Computed values

Within GGA-PBEsol, copper(II) tantalate(100) (P1̄, no. 2) (thickness t = 3.6 Å) (remark: not the ground state) is found to have a calculated electronic band gap of 0.23 eV. In experiments on bulk CuTa2O6 (phase not stated), the band gap is 2.4 eV (approximate). A neutral Hf vacancy in a sheet of Hf2ZrTiTe8 (36-atom cell) was studied in TM, where its DOS near EF (about ±0.4 eV) equals 0.385 states/eV per atom. AlCu₂(001) (I4₁/amd, no. 141) (thickness t = 11.1 Å) was studied in HSE, where its calculated electronic band gap equals 0.00 eV. Within GGA-PBEsol, a Ge_Ga center in GaMn₃ (P2₁/m, no. 11) (site fraction 1/8) (remark: doubtful: the cells may be in different spin or electronic states, so their differences needn't come from the stated change) is found to have a net spin magnetic moment per cell of 9.773 μ_B. Within r²SCAN, TlSe-type GaInTe₂(100) (I4/mcm, no. 140) (thickness t = 12.4 Å) is found to have a VBM depth below vacuum of 5.22 eV. Ba₂PdSe(112̄0) (R3̄m, no. 166) (thickness t = 6.8 Å) was studied in GGA-PBEsol, where its surface energy equals 0.66 J m-2. A Cl_Se center in LaPd₄Se₂ (P4₂/mnm, no. 136) (site fraction 1/8) was studied in HSE, where its DOS near EF (about ±0.4 eV) equals 0.260 states/eV per atom. A Pt_Rh⁰ center in InPtRh₂ (P4/mmm, no. 123) (32 atoms per supercell) was studied in GGA-PBEsol, where its DOS near EF (about ±0.4 eV) equals 0.913 states/eV per atom. Within GGA-PBEsol, Na substituting for Ca in Ca2Zn3 (P4/mbm) (1 in 12) is found to have a length of lattice vector a of 6.908 angstrom, a cell length c of 4.638 angstrom, an average of the 15 shortest interatomic distances from the doping site of 3.305 angstrom and a lattice volume change on a per-atom basis of -1.951 %. Within r²SCAN, a V_O⁰ center (next to 2 Mg and 4 Zn) in MgO₄Zn₃ (P2₁/m, no. 11) (32 atoms per supercell) is found to have a mean radial shift ⟨Δr⟩ of the defect's first neighbours (negative if inward) of -0.052 angstrom and a displacement d_max of the most displaced host atom of 0.357 angstrom. Within r2SCAN+rVV10, a Pb_Sr center in BaMnO₄Sr (I4mm, no. 107) (site fraction 1/4) is found to have a net spin magnetic moment per cell of 0.000 μ_B and a maximum local spin moment of 2.575 μ_B. Within PET-OMat-S (machine-learned potential), Fe6CoPd5 (Immm) is found to have a cell volume per atom of 13.4 Å³ per atom. Within SevenNet-l3i5 (machine-learned potential), Ta2RuCo3Ni2 (Cmmm) is found to have a ΔEf of -0.27 eV atom⁻¹. Within PET-OMat-S (machine-learned potential), Pd5Te (C2/m) is found to have a G_Hill of 32.18 GPa, an isotropic Young's modulus in the Voigt–Reuss–Hill (VRH) scheme of 89.35 GPa, a ν_VRH of 0.388, a vL (polycrystal) of 4.004 km/s, a vt (polycrystal) of 1.710 km/s and a Debye characteristic temperature from elastic data of 225.6 K. Within GGA-PBEsol, Au₂InSn (Pmmn, no. 59) is found to have a bulk modulus of 92 GPa. Within HSE, Fe₄Ni₅(100) (I4/mmm, no. 139) (thickness t = 15.0 Å) is found to have a calculated electronic band gap of 0.00 eV.